Calculated properties

When the reaction PH3(g) + H* → PH2* + H2(g) (exchange with a surface group; the two bonds swap partners) at a surface Si atom that is rebonded to a step on hydrogen-passivated silicon (001) 2×1 surface having SB steps with rebonded edge atoms (slab model with a 4.73 nm² lateral cell) is calculated with HSE06-D3(BJ)//r²SCAN+rVV10 (remark: not checked against measurements), the adsorption energy before reaction (negative if bound) is -0.36 eV, the net reaction energy including product desorption, from separated reactants to separated products is -0.34 eV, the reaction energy from separated reactants to adsorbed products, before desorption is -0.42 eV and the desorption energy of the gaseous product is 0.08 eV.

We ran rev-vdW-DF2//r²SCAN+rVV10 on the reaction O-MoCl4* + H2S → O-MoCl3(SH)* + HCl (co-reactant's ligand exchange; following O-H* + MoCl5 → O-MoCl4* + HCl; the grafted Mo is bonded to one O of the surface) on α-cristobalite SiO2(101) with 4.9 single silanols per nm² (1.63 nm² cell) (remark: not checked against measurements) and found that its adsorption energy before reaction (negative if bound) is -0.70 eV, its net reaction energy including product desorption, from separated reactants to separated products is 0.10 eV, its energy change from the separated reactants to the separated products, at the energetically preferred site found is -0.12 eV, its reaction energy from separated reactants to adsorbed products, before desorption is -0.37 eV and its desorption energy of the gaseous product is 0.47 eV.